First-principles data

Calculations on the neutral H_i defect in monoclinic ordered ZnS0.4Te0.6 (#8) (30-atom host supercell) with DFT-PBEsol yield a largest displacement magnitude among host-lattice atoms of 0.543 Å.
Calculations on the neutral Li_i defect in orthorhombic ordered W0.75Mo0.25S2 (#25) (24-atom host supercell) with PBE+D3(BJ) yield a largest displacement magnitude among host-lattice atoms of 0.941 Å.
With DFT (r2SCAN), we obtain for the neutral C_Si defect (site 9 of 9) in monoclinic ordered Ge0.5Si4.5C2 (#8) (42-atom host supercell) a largest displacement magnitude among host-lattice atoms of 0.337 Å.
Calculations on a neutral Re interstitial in MoReS2Te2 (Imm2) (24-atom cell) with DFT (r2SCAN) yield a largest displacement magnitude among host-lattice atoms of 0.751 Å.